Calculations on a surface Mg atom (bonded to 5 O, and to F of the adsorbate; 1.1 Å below the adsorbate-free surface's top heavy atom; Mg-O 1.99 to 2.16 Å, Mg-adsorbate F 1.96 Å) beside reacted WF6 (split into F5OW (with O from the slab, with no bond to the surface) and F (on Mg)) on hydroxylated MgO(111), with 13.1 bridging OH per nm² (coverage 1.09 per nm²) with HSE06 ΔSCF on r2SCAN+rVV10 geometries (remark: its lab check passed, but had no case like this; its calibration, in a metal, may not carry over; other products may be lower) yield a core-level Mg 2p3/2 binding energy (from the vacuum level of the adsorbate-free surface, calibrated to one measured line) of 51.98 eV.